First-principles data

Q: What does r2SCAN give for tetragonal LaIrPF in P4/nmm?
A: The nearest neighbours (Ir–P) is 2.39 Å and the nearest neighbours (La–F) is 2.58 Å.

Task: estimate the r2SCAN result for tetragonal TiNi₉Ge₂ in P4/mmm.
Answer: nearest neighbours (Ni–Ni) 2.49 Å, nearest neighbours (Ni–Ge) 2.50 Å and nearest neighbours (Ti–Ni) 2.51 Å

Task: estimate the r2SCAN+U result for rhombohedral Ni(NO₃)₂ in R3̄.
Answer: nearest neighbours (N–O) 1.25 Å and nearest neighbours (Ni–O) 2.04 Å

Q: What does r2SCAN+U give for monoclinic AuCr(SO₄)₂ in C2/m?
A: The nearest neighbours (S–O) is 1.47 Å, the nearest neighbours (Cr–O) is 1.96 Å and the nearest neighbours (Au–O) is 2.04 Å.

Q: What does r2SCAN give for tetragonal KHgAsO₄ in I4̄?
A: The nearest neighbours (As–O) is 1.70 Å, the nearest neighbours (Hg–O) is 2.24 Å and the nearest neighbours (K–O) is 2.63 Å.

Q: What does r2SCAN+U give for monoclinic Fe₃(PO₄)₂(OH)₂ in P2₁/c?
A: The nearest neighbours (H–O) is 0.98 Å, the nearest neighbours (P–O) is 1.52 Å and the nearest neighbours (Fe–O) is 1.93 Å.

Task: estimate the r2SCAN result for La2Pd4Pt2Ge in I4/mmm.
Answer: nearest neighbours (Pt–Ge) 2.42 Å, nearest neighbours (Pd–Ge) 2.46 Å and nearest neighbours (La–Pt) 3.13 Å

Task: estimate the r2SCAN+U result for monoclinic Li₃Mn₂FeO₆ in C2/m.
Answer: nearest neighbours (Mn–O) 1.89 Å, nearest neighbours (Fe–O) 1.96 Å and nearest neighbours (Li–O) 2.03 Å

Q: What does r2SCAN give for triclinic Cd₃(AsO₄)₂ in P1̄?
A: The nearest neighbours (As–O) is 1.69 Å and the nearest neighbours (Cd–O) is 2.17 Å.

Task: estimate the r2SCAN result for trigonal Na₂CoAgH₆ in P3̄m1.
Answer: nearest neighbours (Co–H) 1.54 Å, nearest neighbours (Ag–H) 2.11 Å and nearest neighbours (Na–H) 2.36 Å

Task: estimate the r2SCAN+U result for tetragonal Cr₂VO₅ in I4₁/amd.
Answer: nearest neighbours (V–O) 1.76 Å and nearest neighbours (Cr–O) 1.97 Å

Q: What does r2SCAN give for tetragonal Y₅SiSe₄ in I4/m?
A: The nearest neighbours (Y–Si) is 2.78 Å and the nearest neighbours (Y–Se) is 2.89 Å.

Task: estimate the r2SCAN result for rhombohedral ScTaNi₂Sn₂ in R3m.
Answer: nearest neighbours (Ta–Ni) 2.48 Å, nearest neighbours (Ni–Sn) 2.53 Å and nearest neighbours (Sc–Ni) 2.63 Å

Q: What does r2SCAN give for orthorhombic La₂US₅ in Pnma?
A: The nearest neighbours (U–S) is 2.69 Å and the nearest neighbours (La–S) is 2.97 Å.

Q: What does r2SCAN give for monoclinic Y₂PtGe in P2₁/m?
A: The nearest neighbours (Pt–Ge) is 2.79 Å and the nearest neighbours (Y–Pt) is 2.91 Å.

Task: estimate the r2SCAN+rVV10 result for C13H15ClN2O6 in P21.
Answer: nearest neighbours (C–Cl) 1.73 Å